Calculated properties

F replacing O in Sr4Zr3TiO12 [#2] (site 2i at 0.44 0.49 0.26, in the growth that favours it most) was studied in r2SCAN with HSE06 band edges (remark: further charges may be stable), where its formation energy with Fermi level at valence band top (charge +1) equals -3.78 eV.
Ba3Ir(CN)3 [#176] was studied in DFT-r2SCAN, where its energy above hull equals 0.0 meV/atom, its cohesive energy equals 5.83 eV/atom, its density equals 5.26 g/cm³ and its formation energy with spin-orbit coupling equals -0.783 eV/atom.
The (001) facet of SrPtIn [#62] (terminated by In over Pt) was studied in DFT-r2SCAN, where its tensile surface stress averaged over directions equals 0.4 N/m.
Within DFT-HSE06, the vacancy–H complex (V(N)–H(i)) in aluminum nitride (remark: the atom fills the vacancy) is found to have a binding energy (positive if they attract) (Fermi level at the valence band's top) of -0.40 eV and a binding energy (positive if they attract) (Fermi level at mid-gap) of 1.35 eV.
Within DFT-r2SCAN, the (116) surface of Ca2Pt7AlP3 [I-4m2] (ending in PtP over 2 Pt) is found to have a work function of 4.5 eV.
Within DD-RSH-CAM, an interstitial Si atom in h-boron nitride is found to have a transition level above valence band (+2/+1) of 2.62 eV, a transition level below conduction band (+2/+1) of 4.11 eV, a transition level above valence band (+1/0) of 3.32 eV, a transition level below conduction band (+1/0) of 3.42 eV, a transition level above valence band (0/-1) of 4.55 eV and a transition level below conduction band (0/-1) of 2.19 eV.
The (01-12) surface of Ca3GeN3 [R-3] (ending in Ca over N) was studied in DFT-r2SCAN, where its outer atoms move out from slab middle (Ca) equals -0.13 Å.
Within DFT-r2SCAN, the (01-1) facet of Ba(PF6)F [#2] (terminated by F over F, F and P) is found to have a surface energy of 0.2 J/m2.
N replacing O in Al2Sn(BO3)2F2 [#141] (site 16h at 0 0.01 0.88) was studied in r2SCAN with HSE06 band edges (remark: further charges may be stable), where its unpaired electrons (charge 0) equals 1 and its unpaired electrons (charge -1) equals 0.00.
The (001) facet of LaAuZn3 [#63] (terminated by LaAuZn over 2 Zn) was studied in DFT-r2SCAN, where its work function equals 3.1 eV.
Within DFT-HSE06, copper hydroxyfluoride [#14] is found to have a calculated layer band gap of 4.35 eV.
The (111) facet of RhBe [#221] (terminated by Be over Rh and, on the other side, terminated by Rh over Be) was studied in DFT-r2SCAN, where its mean surface energy equals 2.90 J/m² and its mean tensile surface stress averaged over directions equals 3.2 N/m.
The (0001) facet of NiPdO3 [#148] (terminated by Ni over 3 O, from the bulk band edges) was studied in DFT-HSE06, where its ionization energy equals 6.6 eV.
Within DFT-r2SCAN, the Lu–Li complex (Lu(Hf)–Li(i)) in monoclinic hafnium oxide (remark: some electrons of Lu_Hf–Li_i(-1) may be the host's own; some electrons of Lu_Hf–Li_i(-2) may be the host's own) is found to have a transition level above valence band (-1/-2) of 4.84 eV.
Paired O-on-P and P-on-O antisites in indium phosphate [#62] (charge: 0) was studied in DFT-r2SCAN (remark: ends as another defect, in which an exchanged atom lies far from the site that it was given), where its energy to exchange two nearby atoms equals 11.80 eV.
The (0001) facet of Cu3VTe3Se [#160] (terminated by V over 3 Te) was studied in DFT-r2SCAN, where its work function equals 4.4 eV.